Computed values

Calculations on GaAu<sub>8</sub> (I4/mmm) with DFT-r2SCAN yield an unscreened plasma frequency of 7.00 eV, a root mean square (RMS) electron velocity on the Fermi surface of 10.3 ×10⁵ m/s, an interconnect figure of merit ρλ of 10.8 ×10⁻¹⁶ Ω m², a ħω_p,min of 6.83 eV, a maximum plasma frequency of 7.32 eV and a ρ × λ (best axis) of 9.78 ×10⁻¹⁶ Ω m².